Computed values

hexagonal La2O3, Ga_i diffusion, 1+ charge state; DFT-HSE06; migration barrier within the (0 0 1) plane: 1.55 eV
rutile TiO2, B_i diffusion, 3+ charge state; RPA+ on r2SCAN's orbitals (remark: this method missed its lab check); barrier height for migration in the [0 0 1] direction: 0.71 eV
3C-SiC, Zr_i diffusion, 2+ charge state; DFT-r2SCAN (remark: If the spin changes on the way, to 2 unpaired electrons, the barrier in r2SCAN could be as low as 1.84 eV; this method missed its lab check); 3D migration barrier: 1.96 eV
chalcopyrite AgInSe2 [I-42d], Ag migration by the vacancy mechanism, charge: 1, path: the easiest; r2SCAN+rVV10 on a learned potential's paths; migration barrier: 0.53 eV
zinc blende ZnS, Vac_Zn-mediated Li_Zn diffusion, 3- charge state; RPA+ on r2SCAN's orbitals (remark: The guest and the vacancy have formal charges of one sign, so they may repel, and be kept together only by the definition; this method missed its lab check); 3D migration barrier: 1.14 eV
monoclinic HfO2, S_i diffusion, 2+ charge state; RPA+ on r2SCAN's orbitals (remark: this method missed its lab check); migration energy within the (1 0 0) plane: 2.58 eV
GaN, As_i diffusion, 1- charge state; RPA+ on HSE06's orbitals (remark: In r2SCAN a form with the displaced host atom further from the guest, or the host further rearranged, lies up to 0.3 eV below the lowest compact form; In earlier runs, with structures that HSE06 relaxed itself, its barrier was 1.95 eV, so r2SCAN's may not suit this or the later methods; this method missed its lab check); migration energy within the (0 0 1) plane: 1.61 eV
α-quartz GeO2, W_i diffusion, 2+ charge state; DFT-HSE06 (remark: r2SCAN's barrier changed by +0.51 eV from the smaller supercell to the larger, so it may not be converged in the cell's size; In r2SCAN a form with the displaced host atom further from the guest, or the host further rearranged, lies up to 0.1 eV below the lowest compact form; this method missed its lab check); barrier height for migration in the [0 0 1] direction: 1.62 eV